DFT results

Rh4CuAl5 (space group P4/mmm) by SOGGA11 => atomic volume 13.5 Å³/atom
CsRbH2 (space group P4/mmm) by PBEsol+D3(BJ) => atomic volume 22.7 Å³/atom
UCo2Ni2In (space group C222_1) by r²SCAN+rVV10 => atomic volume 13.6 Å³/atom
Sr2Ag2PSb (space group P-6m2), +1.5% biaxial strain in the (10-10) plane by HSE12s+SOC => atomic volume 26.8 Å³/atom
TaAg8 (space group I4/mmm) by SevenNet-0 (machine-learned potential) => atomic volume 17.8 Å³/atom
Ag4Sb (space group C2/m) by r²SCAN => atomic volume 19.0 Å³/atom
Ga7P6Sb (space group Cm) by r²SCAN => atomic volume 21.3 Å³/atom
Sc6MnTeSe (space group P-62m) by GGA-PBEsol => atomic volume 20.0 Å³/atom
Hf3Zr3CoSb2 (space group P-62m) by GGA-PBEsol => atomic volume 20.3 Å³/atom
Hf4WCN4 (space group I4mm) by r²SCAN => atomic volume 11.4 Å³/atom
Ba3SiF2 (space group Immm) by r²SCAN => atomic volume 28.3 Å³/atom
Hf2TiVO8 (space group Pmm2), at 4.5 GPa by GGA-PBEsol => atomic volume 12.0 Å³/atom